Relaxed structures from a DFT study of the recoil ejection of Fe from the surface of bare Fe(100)

They can include metastable forms, forms that only their symmetry keeps from distorting, and reference structures, such as a clean host or a free molecule. Many lattices were held, and may come from another functional. Learned potentials proposed many of the starting structures, and made any amorphous part.

A slab (56 Fe atoms, net moment 158.3 μB), relaxed in r2SCAN with the first 16 atoms held:
56
Lattice="8.0749 0 0 0 8.0749 0 0 0 22.6" pbc="T T F"
Fe 2.019 0 2
Fe 6.056 0 2
Fe 0 2.019 2
Fe 4.037 2.019 2
Fe 2.019 4.037 2
Fe 6.056 4.037 2
Fe 0 6.056 2
Fe 4.037 6.056 2
Fe 0 0 3.427
Fe 4.037 0 3.427
Fe 2.019 2.019 3.427
Fe 6.056 2.019 3.427
Fe 0 4.037 3.427
Fe 4.037 4.037 3.427
Fe 2.019 6.056 3.427
Fe 6.056 6.056 3.427
Fe 2.019 0 4.881
Fe 6.056 0 4.881
Fe 0 2.019 4.881
Fe 4.037 2.019 4.881
Fe 2.019 4.037 4.881
Fe 6.056 4.037 4.881
Fe 0 6.056 4.88
Fe 4.037 6.056 4.881
Fe 0 0 6.326
Fe 4.037 0 6.326
Fe 2.019 2.019 6.326
Fe 6.056 2.019 6.326
Fe 0 4.037 6.326
Fe 4.037 4.037 6.326
Fe 2.019 6.056 6.326
Fe 6.056 6.056 6.326
Fe 2.019 0 7.765
Fe 6.056 0 7.765
Fe 0 2.019 7.765
Fe 4.037 2.019 7.765
Fe 2.019 4.037 7.765
Fe 6.056 4.037 7.765
Fe 0 6.056 7.765
Fe 4.037 6.056 7.765
Fe 0 0 9.219
Fe 4.037 0 9.219
Fe 2.019 2.019 9.219
Fe 6.056 2.019 9.219
Fe 0 4.037 9.219
Fe 4.037 4.037 9.219
Fe 2.019 6.056 9.219
Fe 6.056 6.056 9.219
Fe 2.019 0 10.591
Fe 6.056 0 10.591
Fe 0 2.019 10.591
Fe 4.038 2.019 10.591
Fe 2.019 4.038 10.591
Fe 6.056 4.038 10.591
Fe 0 6.056 10.591
Fe 4.038 6.056 10.591
